DFT results

Formula; Space group; System; Theory; Remark; Average in-plane stress (tensile positive) [GPa]
CdPbSSe; R3m; +2% biaxial strain in the (10-10) plane, other dimensions held; GGA-PBEsol; -; 2.627
Ge2SiN4; Cc, monoclinic; +3% biaxial strain in (100), no Poisson relaxation; GGA-PBEsol; -; 14.16
Hf2CSi; R-3m, rhombohedral; -2% biaxial strain parallel to (0001); GGA-PBE; -; -5.219
MgLa2Ni2 intermetallic; P4/mbm, tetragonal; -1% biaxial strain parallel to (001); GGA-PBEsol; -; -0.720
ordered Si0.375Ge0.625; Pm, monoclinic; +2% biaxial strain in (010), no Poisson relaxation; GGA-PBEsol; -; 3.604
ordered MoTe1.75S0.25; Cm, monoclinic; +3% biaxial strain parallel to (001); rev-vdW-DF2; -; 2.218
SrCuSb; P63/mmc; +3% biaxial strain in the (0001) plane; GGA-PBEsol; doubtful; 4.027
KGdIr2Se6 (potassium gadolinium iridium selenide); P4/mmm, tetragonal; +1.2% biaxial strain parallel to (001); PET-OMat-S (machine-learned potential); -; 1.119
ScGaO3; C2/m; +2.4% biaxial strain in the (010) plane, other dimensions held; GGA-PBE; -; 7.229
SrPb3; Pm-3m; -1% biaxial strain in the (001) plane; r²SCAN; -; -0.514